Simulation summary

r2SCAN meta-GGA gives Fe6Zn in I4/mmm, no. 139 a ρ of 7.92 g/cm3, an energy relative to competing phases of 21 meV atom⁻¹, a cohesive energy of 4.19 eV/atom and a DOS at the Fermi level of 0.57 per eV per atom.

r2SCAN+U gives CoSc2ZrO6 in Pna2_1, no. 33 a ρ of 4.57 g/cm3 and an energy relative to competing phases of 49 meV atom⁻¹.

r2SCAN meta-GGA gives ScPd3Ge in P2_1/m, no. 11 a ρ of 8.94 g/cm3, a cohesive energy of 4.76 eV/atom and a DOS at the Fermi level of 0.471 per eV per atom.

HSE06 hybrid DFT predicts that LiCu3Mn5O12 in I212121 has a ρ of 5.28 g/cm3 and an energy relative to competing phases of 82 meV atom⁻¹.

r2SCAN meta-GGA gives ordered Ga0.2Al0.8N in P3m1, no. 156 a ρ of 3.88 g/cm3, an energy relative to competing phases of 4 meV atom⁻¹ and a cohesive energy of 5.55 eV/atom.

r2SCAN+rVV10 gives CsMnP in P4/nmm, no. 129 a ρ of 4.60 g/cm3, an energy relative to competing phases of -117 meV atom⁻¹ and a cohesive energy of 3.28 eV/atom.

r2SCAN meta-GGA predicts that Ca2Fe6O11 in R-3m, no. 166 has a ρ of 3.54 g/cm3, an energy relative to competing phases of 93 meV atom⁻¹ and a cohesive energy of 5.28 eV/atom.

r2SCAN+rVV10 predicts that ScAlNb2Te6 in Cm, no. 8 has a ρ of 5.96 g/cm3, an energy relative to competing phases of 68 meV atom⁻¹ and a cohesive energy of 4.37 eV/atom.